According to LDA, rutile-structured TiO$_2$ ((111) film clamped to the lattice of RhO2, space group C2/m, the ideal rutile cell's axes a ≤ b, single domain at 0 K and fixed strain) (remark: the same calculation in r2SCAN+rVV10 missed its lab check; its symmetry isn't settled; undoped rutile TiO2 comes out much too soft) has an out-of-plane ε$_r$ between E = −1 and +1 MV/cm of 312, an induced out-of-plane polarisation at a field of 1 MV/cm of 27.50 μC/cm² and an out-of-plane energy storage density at 1 MV/cm of 12.86 J/cm³.